Calculations on monoclinic SeS$_5$ (space group C2, No. 5) with PBE+D3(BJ) (remark: doubtful: the cell and its end members may not have kept one structure) yield a ΔH$_{mix}$ from the P3221 end members Se and S of 14.16 meV/atom.

With r2SCAN+rVV10, we obtain for triclinic Se$_2$S$_7$ (space group P1, No. 1) (remark: doubtful: it includes the strain energy of another functional's geometry) a ΔH$_{mix}$ from the P3221 end members Se and S of 17.78 meV/atom.

With PBE+D3(BJ), we obtain for monoclinic Se$_2$S (space group C2, No. 5) (remark: doubtful: the cell and its end members may not have kept one structure) a ΔH$_{mix}$ from the P3221 end members Se and S of 22.21 meV/atom.